DFT results

crystal  space group  system  functional  remark  result
(101)-oriented MoFe₄ surface  I4/m  7.9 Å film  r2SCAN+rVV10  doubtful: it includes the strain energy of another functional's geometry  surface energy 3.2 J/m2
Cd4Hg4TeS7  P1  -  DFT-r2SCAN  -  CBM effective mass 0.06 m0
CaCrF₅  C2/c  In-for-Ca substitution, 1 in 4  r2SCAN+rVV10  -  total spin magnetic moment of the cell 13 μ_B; maximum local spin moment 2.595 μ_B
YZnGa₅  P4/mmm  neutral interstitial Y, 28-atom cell, from the pure elements  BEEF-vdW  doubtful: it includes the strain energy of another functional's geometry  energy of formation -1.9 eV
W3Mo3Pt2  P4mm  Ti substituting for W (next to 2 Mo, 4 Pt and 6 W), 1 in 12  DFT-HSE06  -  density of electronic states g(E) within roughly 0.4 eV on either side of the Fermi level 0.658 states/eV per atom
(112̄0)-oriented CsRbHCl surface  R3m  9.1 Å film  DFT-HSE06  -  ionisation energy 4.2 eV
Ti₅Ta₃N₄  P4mm  W-for-Ti substitution (site 1 of 5), 1 in 20  DFT-PBEsol  -  density of electronic states g(E) within roughly 0.4 eV on either side of the Fermi level 0.714 states/eV per atom
V₃Cr  P4/mmm  -  AM05  -  density of electronic states g(E) within roughly 0.4 eV on either side of the Fermi level 1.343 states/eV per atom